Calculated properties

We ran PET-OMat-S (machine-learned potential) on a Co1 Ga4 Ru2 Sc1(11-20) slab in R-3m, #166 (10.6 Å thick film) and found that its surface energy per unit area is 1.27 J m-2.

We ran r²SCAN+D3(BJ) on an Au1 Ba2 P1(11-20) slab in R-3m, #166 (9.3 Å thick film) (remark: doubtful: it includes the strain energy of another functional's geometry) and found that its surface energy per unit area is 0.69 J m-2.

When an Au5 Cu1 Sn6(10-10) slab in P-31m, #162 (6.4 Å thick film) is calculated with r²SCAN+SOC, the electronic DOS in a window of about ±0.2 eV centered on the Fermi energy is 0.530 states/eV per atom.

We ran DFT (PBEsol) on Br3 Cl1 Li8 O2 in Amm2, #38 and found that its volume is 14.3 Å³ per atom.

When a Li atom occupying a Pd lattice site (14-fold site) in Mg2 P2 Pd5 in P4/mmm, #123 (on 1 of 20 sublattice sites) is calculated with DFT (PBEsol), the ΔE<sub>sub</sub> is 0.36 eV.

When O3 Pr1 V1 in Pm-3m, #221 is calculated with MS-PBEl, the theoretical energy band gap is 0.00 eV.

We ran DFT (PBEsol) on an Al1 Mg3 Y3 Zn2(10-10) slab in P-62m, #189 (6.6 Å thick film) and found that its electronic DOS in a window of about ±0.2 eV centered on the Fermi energy is 1.042 states/eV per atom.

We ran DFT (r2SCAN) on neutral antisite Ca on the Zn sublattice (7-fold site) in Ca2 Si3 Zn6 in P31m, #157 (relative to the pure elements, supercell of 33 atoms) and found that its formation enthalpy is 0.89 eV.

When a Nb2 S1(100) slab in C2/m, #12 (13.6 Å thick film) is calculated with DFT (r2SCAN), the surface energy per unit area is 1.08 J m-2.

When Ag3 Br5 in C2/m, #12 is calculated with DFT (PBEsol), the enthalpy of formation is -0.40 eV/atom.

We ran r²SCAN+D3(BJ)-ATM on a neutral I vacancy (site 2 of 2) in Ag1 I1 in P6<sub>3</sub>mc, #186 (32-atom simulation cell, I-rich chemical potentials) (remark: doubtful: it includes the strain energy of another functional's geometry) and found that its formation enthalpy is 3.02 eV.

When a H atom occupying an O lattice site in cubic BaZrO<sub>3</sub> in Pm-3m, #221 (on 1 of 24 sublattice sites) is calculated with PBEsol0 (remark: doubtful), the net magnetic moment of the simulation cell (spin only) is 0.250 μ_B and the maximum spin magnetic moment on a single atom is 0.037 μ_B.

We ran hybrid DFT (HSE06) on a Ga atom occupying an Al lattice site in NiAs-type AlAs in P6<sub>3</sub>/mmc, #194 (on 1 of 24 sublattice sites) and found that its ΔE<sub>sub</sub> is 0.79 eV.

We ran r²SCAN-L on a neutral Mg vacancy in Mg2Ir2Al in Immm (30-atom cell) and found that its electronic DOS in a window of about ±0.4 eV centered on the Fermi energy is 0.430 states/eV per atom.

When a Mn1 Ni3(0001) slab in R-3m, #166 (16.2 Å thick film) is calculated with DFT (PBEsol), the average nearest-neighbor distance is 2.450 Å, the extent of the slab's atomic coordinates along the surface normal is 14.15 Å and the minimum nearest-neighbour distance is 2.431 Å.

When Bi substituting for Te (next to 3 In) in In3GaTeSe3 in Cm (1 in 6) is calculated with HSE06+D3(BJ) (remark: doubtful: it includes the strain energy of another functional's geometry), the ΔE<sub>sub</sub> is 1.51 eV.

We ran DFT (PBEsol) on Ba1 Cd2 Rb2 S4 in C2/m, #12 and found that its electron effective mass m* is 0.28 m_0.

We ran r²SCAN-L on a (110) film of Ru1 Sc2 Sn1 (about 9 Å thick, orientation given in the ordered crystal's axes, with rhodium in place of the outermost ruthenium) and found that its electronic DOS in a window of about ±0.2 eV centered on the Fermi energy is 0.741 states/eV per atom.

We ran DFT (PBEsol) on a neutral vanadium vacancy (site 2 of 6) in C4 Si1 V16 in C2/m, #12 (relative to the pure elements, supercell of 42 atoms) and found that its formation enthalpy is 4.48 eV.

When Ga2 In4 P5 Sb1 in C2, #5 is calculated with HISS+SOC, the electron effective mass m* is 0.10 m_0.

We ran SOGGA on Ba2 Bi1 O6 Sc1 in R-3, #148 and found that its electron effective mass m* is 0.54 m_0.

We ran DFT (r2SCAN) on a Ba1 Pt1 Zn3(010) slab in Cmc2<sub>1</sub>, #36 (12.0 Å thick film) and found that its surface energy per unit area is 0.62 J m-2.

When the (101) surface of SrCo2Sb2 in I4/mmm (12.0 Å film) is calculated with DFT (r2SCAN), the surface energy per unit area is 0.78 J m-2.

We ran MACE-MPA-0 (machine-learned potential) on Pd substituting for Pt (next to 1 Al, 7 Pt and 4 Zn) in Pt5Zn2Al in Pbam (1 in 20) and found that its ΔE<sub>sub</sub> is -0.07 eV.

We ran hybrid DFT (HSE06) on a neutral Si vacancy (next to 2 Ge and 2 Si) in Ge1 Si2 in P2/m, #10 (48-atom simulation cell, Ge-rich chemical potentials) (remark: doubtful: it includes the strain energy of another functional's geometry) and found that its formation enthalpy is 3.76 eV.

When a Si atom occupying an As lattice site in As2 La6 P3 Se1 in P-1, #2 (on 1 of 6 sublattice sites) is calculated with DFT (r2SCAN) (remark: doubtful: the average over energy may be far from the value at the Fermi level itself, and can even change the other way), the electronic DOS in a window of about ±0.4 eV centered on the Fermi energy is 0.191 states/eV per atom.

We ran DFT (PBEsol) on a neutral interstitial O atom in Po1 S1 in P1, #1 (24-atom supercell) and found that its largest displacement magnitude among host-lattice atoms is 0.531 Å.

We ran DFT (r2SCAN) on a Zr atom occupying a Nb lattice site in Nb3 S4 in P6<sub>3</sub>/m, #176 (on 1 of 12 sublattice sites) and found that its cell parameter a is 9.749 Å, its unit-cell parameter c is 3.393 Å, its average nearest-neighbor distance at the 8-coordinate dopant site is 2.733 Å and its ΔV<sub>atom</sub>/V<sub>atom</sub> is 2.040 %.

When MnFeSe2F2 in Pm is calculated with TM, the magnetization M is 1.16 μB/atom.

When a Te1 Zr2(100) slab in C2/m, #12 (15.2 Å thick film) is calculated with r²SCAN+D3(BJ), the WF is 4.03 eV.

We ran hybrid DFT (HSE06) on a Cd atom occupying a Pd lattice site in Al7 Pd2 Y3 in R-3m, #166 (on 1 of 8 sublattice sites) and found that its electronic DOS in a window of about ±0.4 eV centered on the Fermi energy is 0.377 states/eV per atom.

When a Cd3 S2 Se2 Zn1(010) slab in Amm2, #38 (10.5 Å thick film) is calculated with DFT (r2SCAN), the theoretical energy band gap is 1.57 eV.